crystal	system	functional	remark	result
InP (space group F-43m) doped with 6.1×10²⁰ cm⁻³ Be occupying 3.12% of the In sublattice	regular array of uncharged dopant atoms, r2SCAN+rVV10-optimized cell of the undoped host, spin-orbit effects omitted	TASK on r²SCAN geometries	not checked against measurements	VBM shift upon doping, with host-core alignment 0.041 eV; band-unfolding weight of the VBM state 98 %; proportion of the VBM wavefunction residing on Be 0.3 %; E$_C$(doped) − E$_C$(undoped) with the host cores aligned 0.040 eV; conduction-band-edge spectral weight after doping 99 %; Be contribution to the conduction band minimum 0.7 %
ZnO:Sb (P63mc, [Sb] = 1.2×10²¹ cm⁻³, 2.78% of Zn sites)	ordered neutral dopants, r2SCAN lattice parameters of the pristine host, site symmetry 3m, spin-orbit coupling neglected	HSE06 on r²SCAN geometries	not checked against measurements; another form is close in energy, and other methods may prefer it	VBM shift upon doping, with host-core alignment 0.029 eV; band-unfolding weight of the VBM state 82 %; proportion of the VBM wavefunction residing on Sb 0.0 %; E$_C$(doped) − E$_C$(undoped) with the host cores aligned 0.289 eV; conduction-band-edge spectral weight after doping 74 %; Sb contribution to the conduction band minimum 9.2 %
Fd-3m Ge with [In_Ge] = 1.4×10²¹ cm⁻³ (3.12% of lattice sites)	neutral dopants in a periodic supercell, undoped r2SCAN lattice parameters, without SOC, CBM taken at L	HSE06 on r²SCAN geometries	not checked against measurements	VBM shift upon doping, with host-core alignment 0.215 eV; band-unfolding weight of the VBM state 92 %; proportion of the VBM wavefunction residing on In 5.4 %; E$_C$(doped) − E$_C$(undoped) with the host cores aligned 0.100 eV; conduction-band-edge spectral weight after doping 91 %; In contribution to the conduction band minimum 1.5 %
F-43m 3C-SiC with 1.56% Al occupancy of the C site (7.6×10²⁰ cm⁻³)	periodic charge-neutral doping, pristine r2SCAN lattice constants, SOC not included	LAK on r²SCAN geometries	not checked against measurements	VBM shift upon doping, with host-core alignment -0.112 eV; band-unfolding weight of the VBM state 85 %; proportion of the VBM wavefunction residing on Al 0.5 %; spin splitting at the top of the valence band (E$_{minority}$ − E$_{majority}$) 0.011 eV; E$_C$(doped) − E$_C$(undoped) with the host cores aligned -0.007 eV; conduction-band-edge spectral weight after doping 98 %
rhombohedral InGaZnO$_4$ (R3m) with W substituting for 11.1% of the Zn (1.4×10²¹ dopants per cm³)	non-SOC calculation, crystal with distinct Ga and Zn layers, ordered array of charge-neutral dopants, local symmetry C$_s$, undoped lattice constants from r2SCAN	TASK on r²SCAN geometries	not checked against measurements	VBM shift upon doping, with host-core alignment -0.223 eV; band-unfolding weight of the VBM state 62 %; proportion of the VBM wavefunction residing on W 0.4 %; spin splitting at the top of the valence band (E$_{minority}$ − E$_{majority}$) 0.007 eV; E$_C$(doped) − E$_C$(undoped) with the host cores aligned -0.158 eV; conduction-band-edge spectral weight after doping 99 %
4H-SiC (P63mc) with a substitutional In concentration of 3.0×10²¹/cm³ (6.25% of C lattice sites)	periodically repeated neutral dopants, h site coordinated by 4 Si, r2SCAN lattice constants of the pristine host, site symmetry 3m, no SOC	LAK on r²SCAN geometries	not checked against measurements; another form is close in energy, and other methods may prefer it	VBM shift upon doping, with host-core alignment -0.297 eV; band-unfolding weight of the VBM state 71 %; proportion of the VBM wavefunction residing on In 0.3 %; spin splitting at the top of the valence band (E$_{minority}$ − E$_{majority}$) 0.003 eV
Si3Ge (P-4m2) with Te on 2.08% of the Ge sites (2.5×10²⁰ cm⁻³)	ordered alloy, periodic array of neutral dopants, at the undoped r2SCAN lattice, no spin-orbit coupling	TASK on r²SCAN geometries	not checked against measurements; its carriers are neither clearly free nor bound	VBM shift upon doping, with host-core alignment -0.026 eV; band-unfolding weight of the VBM state 98 %; proportion of the VBM wavefunction residing on Te 0.6 %
Si$_3$Ge in the P-4m2 structure with 6.25% substitution of Ge by Ga (7.5×10²⁰ cm⁻³)	ordered alloy, periodically repeated neutral dopants, lattice constants fixed at the undoped r2SCAN values, no SOC	DFT (r2SCAN)	not checked against measurements	VBM shift upon doping, with host-core alignment 0.106 eV; band-unfolding weight of the VBM state 97 %; proportion of the VBM wavefunction residing on Ga 3.9 %; E$_C$(doped) − E$_C$(undoped) with the host cores aligned 0.069 eV; conduction-band-edge spectral weight after doping 98 %; Ga contribution to the conduction band minimum 2.0 %
rhombohedral (R3m) InGaZnO$_4$ in which 4% of the Ga is replaced by Sn ([Sn] = 4.9×10²⁰ cm⁻³)	Ga and Zn ordered into separate layers, periodic impurities in the neutral charge state, lattice vectors from r2SCAN before doping, SOC off	DFT (r2SCAN)	not checked against measurements	VBM shift upon doping, with host-core alignment -0.012 eV; band-unfolding weight of the VBM state 97 %; proportion of the VBM wavefunction residing on Sn 0.0 %; E$_C$(doped) − E$_C$(undoped) with the host cores aligned -0.080 eV; conduction-band-edge spectral weight after doping 98 %; Sn contribution to the conduction band minimum 2.3 %
4H-SiC (P63mc) doped with 7.6×10²⁰ cm⁻³ Ge (1.56% of the Si sublattice)	periodically repeated neutral dopants, h site coordinated by 4 C, r2SCAN lattice constants of the pristine host, site symmetry 3m, no SOC	HSE06 on r²SCAN geometries	not checked against measurements; another form is close in energy, and other methods may prefer it	VBM shift upon doping, with host-core alignment 0.004 eV; band-unfolding weight of the VBM state 99 %; proportion of the VBM wavefunction residing on Ge 0.6 %; E$_C$(doped) − E$_C$(undoped) with the host cores aligned 0.011 eV; conduction-band-edge spectral weight after doping 98 %; Ge contribution to the conduction band minimum 0.9 %
InAs (space group F-43m) doped with 6.6×10²⁰ cm⁻³ Be occupying 3.7% of the In sublattice	regular array of uncharged dopant atoms, r2SCAN+rVV10-optimized cell of the undoped host, spin-orbit effects omitted	LAK on r²SCAN geometries	not checked against measurements	VBM shift upon doping, with host-core alignment 0.039 eV; band-unfolding weight of the VBM state 98 %; proportion of the VBM wavefunction residing on Be 0.3 %; E$_C$(doped) − E$_C$(undoped) with the host cores aligned 0.063 eV; conduction-band-edge spectral weight after doping 100 %; Be contribution to the conduction band minimum 1.2 %
ZnO:H (P63mc, [H] = 2.6×10²¹ cm⁻³, 6.25% of O sites)	ordered neutral dopants, r2SCAN lattice parameters of the pristine host, site symmetry 3m, spin-orbit coupling neglected	DFT (r2SCAN)	not checked against measurements; another form is close in energy, and other methods may prefer it	VBM shift upon doping, with host-core alignment -0.048 eV; band-unfolding weight of the VBM state 77 %; proportion of the VBM wavefunction residing on H 0.0 %; E$_C$(doped) − E$_C$(undoped) with the host cores aligned 0.370 eV; conduction-band-edge spectral weight after doping 90 %; H contribution to the conduction band minimum 4.5 %
GaAs:Cd (F-43m, [Cd] = 1.4×10²¹ cm⁻³, 6.25% of the Ga sublattice)	periodic charge-neutral doping, pristine r2SCAN lattice constants, SOC not included	DFT (r2SCAN)	not checked against measurements	VBM shift upon doping, with host-core alignment 0.171 eV; band-unfolding weight of the VBM state 92 %; proportion of the VBM wavefunction residing on Cd 4.3 %; E$_C$(doped) − E$_C$(undoped) with the host cores aligned 0.131 eV; conduction-band-edge spectral weight after doping 94 %; Cd contribution to the conduction band minimum 1.2 %
SiGe:Pb (F-43m, [Pb] = 1.5×10²¹ cm⁻³, 6.25% of the Si sublattice)	ordered alloy, periodically repeated neutral dopants, lattice constants fixed at the undoped r2SCAN values, no SOC	LAK on r²SCAN geometries	not checked against measurements	VBM shift upon doping, with host-core alignment 0.133 eV; band-unfolding weight of the VBM state 91 %; proportion of the VBM wavefunction residing on Pb 7.5 %; E$_C$(doped) − E$_C$(undoped) with the host cores aligned -0.001 eV; conduction-band-edge spectral weight after doping 96 %; Pb contribution to the conduction band minimum 4.5 %
InGaZnO4 (R3m) with Y on 6.25% of the Ga sites (7.7×10²⁰ cm⁻³)	crystal with Ga and Zn in separate layers, periodic array of neutral dopants, at the undoped r2SCAN lattice, no spin-orbit coupling	DFT (r2SCAN)	not checked against measurements	VBM shift upon doping, with host-core alignment 0.010 eV; band-unfolding weight of the VBM state 98 %; proportion of the VBM wavefunction residing on Y 0.1 %; E$_C$(doped) − E$_C$(undoped) with the host cores aligned 0.081 eV; conduction-band-edge spectral weight after doping 96 %; Y contribution to the conduction band minimum 0.7 %
bulk SnO$_2$ (P42/mnm) in which Hf substitutes for 4.17 mol% of the Sn (dopant density 1.1×10²¹ cm⁻³)	periodic charge-neutral doping, pristine r2SCAN lattice constants, SOC not included	DFT (r2SCAN)	not checked against measurements	VBM shift upon doping, with host-core alignment 0.000 eV; band-unfolding weight of the VBM state 100 %; proportion of the VBM wavefunction residing on Hf 0.0 %; E$_C$(doped) − E$_C$(undoped) with the host cores aligned 0.159 eV; conduction-band-edge spectral weight after doping 96 %; Hf contribution to the conduction band minimum 0.9 %
In$_2$O$_3$ (cubic, Ia-3) with 4.17% Cl occupancy of the O sublattice (1.9×10²¹ cm⁻³)	periodic charge-neutral doping, pristine r2SCAN lattice constants, SOC not included	HSE06 on r²SCAN geometries	not checked against measurements	VBM shift upon doping, with host-core alignment -0.064 eV; band-unfolding weight of the VBM state 95 %; proportion of the VBM wavefunction residing on Cl 2.0 %; E$_C$(doped) − E$_C$(undoped) with the host cores aligned -0.188 eV; conduction-band-edge spectral weight after doping 97 %; Cl contribution to the conduction band minimum 1.7 %
monoclinic β polymorph of Ga$_2$O$_3$ (C2/m) with Ga-site Ge doping (site fraction 4.17%, dopant density 1.6×10²¹/cm³)	ordered neutral dopants, site CN = 4 (O neighbors), undoped-host lattice (r2SCAN), site sym. m, w/o SOC	LAK on r²SCAN geometries	not checked against measurements; another form is close in energy, and other methods may prefer it	VBM shift upon doping, with host-core alignment -0.053 eV; band-unfolding weight of the VBM state 96 %; proportion of the VBM wavefunction residing on Ge 0.1 %; E$_C$(doped) − E$_C$(undoped) with the host cores aligned -0.165 eV; conduction-band-edge spectral weight after doping 98 %; Ge contribution to the conduction band minimum 4.2 %
heavily doped Si (Fd-3m) with As substituting for 0.781% of the host atoms (3.9×10²⁰ cm⁻³)	periodic charge-neutral doping, pristine r2SCAN lattice constants, SOC not included	TASK on r²SCAN geometries	not checked against measurements	VBM shift upon doping, with host-core alignment -0.027 eV; band-unfolding weight of the VBM state 99 %; proportion of the VBM wavefunction residing on As 0.7 %; E$_C$(doped) − E$_C$(undoped) with the host cores aligned -0.048 eV; conduction-band-edge spectral weight after doping 94 %; As contribution to the conduction band minimum 3.0 %
monoclinic β polymorph of Ga$_2$O$_3$ (C2/m) with O-site F doping (site fraction 2.78%, dopant density 1.6×10²¹/cm³)	neutral dopant in a periodic supercell, site coordinated by 3 Ga (1 tetrahedral), undoped r2SCAN lattice parameters, C$_s$ site symmetry, without SOC	DFT (r2SCAN)	not checked against measurements; another form is close in energy, and other methods may prefer it	VBM shift upon doping, with host-core alignment -0.048 eV; band-unfolding weight of the VBM state 93 %; proportion of the VBM wavefunction residing on F 0.1 %; E$_C$(doped) − E$_C$(undoped) with the host cores aligned -0.138 eV; conduction-band-edge spectral weight after doping 99 %; F contribution to the conduction band minimum 0.8 %
SiGe (space group F-43m) doped with 2.2×10²⁰ cm⁻³ Bi occupying 0.926% of the Ge sublattice	ordered alloy, periodically repeated neutral dopants, lattice constants fixed at the undoped r2SCAN values, no SOC	TASK on r²SCAN geometries	not checked against measurements	VBM shift upon doping, with host-core alignment -0.010 eV; band-unfolding weight of the VBM state 100 %; proportion of the VBM wavefunction residing on Bi 0.6 %; E$_C$(doped) − E$_C$(undoped) with the host cores aligned -0.043 eV; conduction-band-edge spectral weight after doping 95 %; Bi contribution to the conduction band minimum 2.7 %
rhombohedral InGaZnO$_4$ (R3m) with Zr substituting for 11.1% of the Ga (1.4×10²¹ dopants per cm³)	Ga and Zn ordered into separate layers, periodic impurities in the neutral charge state, lattice vectors from r2SCAN before doping, SOC off	DFT (r2SCAN)	not checked against measurements	VBM shift upon doping, with host-core alignment -0.054 eV; band-unfolding weight of the VBM state 96 %; proportion of the VBM wavefunction residing on Zr 0.2 %; E$_C$(doped) − E$_C$(undoped) with the host cores aligned 0.060 eV; conduction-band-edge spectral weight after doping 96 %; Zr contribution to the conduction band minimum 0.9 %
rhombohedral InGaZnO$_4$ (R3m) with Hf substituting for 25% of the In (3.1×10²¹ dopants per cm³)	Ga and Zn ordered into separate layers, periodic impurities in the neutral charge state, lattice vectors from r2SCAN before doping, SOC off	LAK on r²SCAN geometries	not checked against measurements	VBM shift upon doping, with host-core alignment 0.033 eV; band-unfolding weight of the VBM state 98 %; proportion of the VBM wavefunction residing on Hf 0.1 %; E$_C$(doped) − E$_C$(undoped) with the host cores aligned 0.118 eV; conduction-band-edge spectral weight after doping 97 %; Hf contribution to the conduction band minimum 2.8 %
heavily doped Si (Fd-3m) with B substituting for 0.781% of the host atoms (3.9×10²⁰ cm⁻³)	periodic charge-neutral doping, pristine r2SCAN lattice constants, SOC not included	TASK on r²SCAN geometries	not checked against measurements	VBM shift upon doping, with host-core alignment 0.051 eV; band-unfolding weight of the VBM state 99 %; proportion of the VBM wavefunction residing on B 1.3 %; E$_C$(doped) − E$_C$(undoped) with the host cores aligned 0.038 eV; conduction-band-edge spectral weight after doping 100 %; B contribution to the conduction band minimum 0.3 %
GaAs (space group F-43m) doped with 6.9×10²⁰ cm⁻³ C occupying 3.12% of the Ga sublattice	periodic charge-neutral doping, pristine r2SCAN lattice constants, SOC not included	LAK on r²SCAN geometries	not checked against measurements	VBM shift upon doping, with host-core alignment -0.023 eV; band-unfolding weight of the VBM state 97 %; proportion of the VBM wavefunction residing on C 0.5 %
SiGe (space group F-43m) doped with 8.7×10²⁰ cm⁻³ Bi occupying 3.7% of the Si sublattice	ordered alloy, periodically repeated neutral dopants, lattice constants fixed at the undoped r2SCAN values, no SOC	HSE06 on r²SCAN geometries	not checked against measurements	VBM shift upon doping, with host-core alignment -0.018 eV; band-unfolding weight of the VBM state 98 %; proportion of the VBM wavefunction residing on Bi 4.1 %; E$_C$(doped) − E$_C$(undoped) with the host cores aligned -0.098 eV; conduction-band-edge spectral weight after doping 93 %; Bi contribution to the conduction band minimum 4.7 %
Si (Fd-3m) with C on 3.12% of the Si sites (1.5×10²¹ cm⁻³)	periodic array of neutral dopants, at the undoped r2SCAN lattice, no spin-orbit coupling	DFT (r2SCAN)	not checked against measurements	VBM shift upon doping, with host-core alignment 0.003 eV; band-unfolding weight of the VBM state 93 %; proportion of the VBM wavefunction residing on C 2.9 %; E$_C$(doped) − E$_C$(undoped) with the host cores aligned 0.016 eV; conduction-band-edge spectral weight after doping 94 %; C contribution to the conduction band minimum 3.2 %
heavily doped Ge (Fd-3m) with Ga substituting for 1.85% of the host atoms (8.1×10²⁰ cm⁻³)	neutral dopants in a periodic supercell, undoped r2SCAN lattice parameters, without SOC, CBM taken at L	TASK on r²SCAN geometries	not checked against measurements	VBM shift upon doping, with host-core alignment 0.116 eV; band-unfolding weight of the VBM state 97 %; proportion of the VBM wavefunction residing on Ga 3.0 %; E$_C$(doped) − E$_C$(undoped) with the host cores aligned 0.073 eV; conduction-band-edge spectral weight after doping 98 %; Ga contribution to the conduction band minimum 0.9 %
Si3Ge (P-4m2) with Al on 2.08% of the Si sites (7.5×10²⁰ cm⁻³)	ordered alloy, periodic array of neutral dopants, site beside 2 Si and 2 Ge, at the undoped r2SCAN lattice, site symmetry mm2, no spin-orbit coupling	DFT (r2SCAN)	not checked against measurements; another form is close in energy, and other methods may prefer it	VBM shift upon doping, with host-core alignment 0.100 eV; band-unfolding weight of the VBM state 96 %; proportion of the VBM wavefunction residing on Al 2.1 %; E$_C$(doped) − E$_C$(undoped) with the host cores aligned 0.053 eV; conduction-band-edge spectral weight after doping 98 %; Al contribution to the conduction band minimum 1.0 %
bulk SnO$_2$ (P42/mnm) in which Nb substitutes for 6.25 mol% of the Sn (dopant density 1.7×10²¹ cm⁻³)	periodic charge-neutral doping, pristine r2SCAN lattice constants, SOC not included	DFT (r2SCAN)	not checked against measurements; dopant states pin the Fermi level, so the carrier count is an estimate	VBM shift upon doping, with host-core alignment -0.025 eV; band-unfolding weight of the VBM state 100 %; proportion of the VBM wavefunction residing on Nb 0.0 %; spin splitting at the top of the valence band (E$_{minority}$ − E$_{majority}$) -0.002 eV; E$_C$(doped) − E$_C$(undoped) with the host cores aligned 0.216 eV; conduction-band-edge spectral weight after doping 90 %
heavily tellurium-doped 3C-SiC (F-43m, doping concentration 3.0×10²¹ cm⁻³, 6.25% Si-site substitution)	periodic charge-neutral doping, pristine r2SCAN lattice constants, SOC not included	DFT (r2SCAN)	not checked against measurements	VBM shift upon doping, with host-core alignment -0.210 eV; band-unfolding weight of the VBM state 97 %; proportion of the VBM wavefunction residing on Te 1.7 %; E$_C$(doped) − E$_C$(undoped) with the host cores aligned -0.349 eV; conduction-band-edge spectral weight after doping 97 %; Te contribution to the conduction band minimum 18 %
heavily doped Ge (Fd-3m) with Ga substituting for 0.781% of the host atoms (3.4×10²⁰ cm⁻³)	neutral dopants in a periodic supercell, undoped r2SCAN lattice parameters, without SOC, CBM taken at L	DFT (r2SCAN)	not checked against measurements	VBM shift upon doping, with host-core alignment 0.049 eV; band-unfolding weight of the VBM state 98 %; proportion of the VBM wavefunction residing on Ga 1.4 %; E$_C$(doped) − E$_C$(undoped) with the host cores aligned 0.028 eV; conduction-band-edge spectral weight after doping 99 %; Ga contribution to the conduction band minimum 0.4 %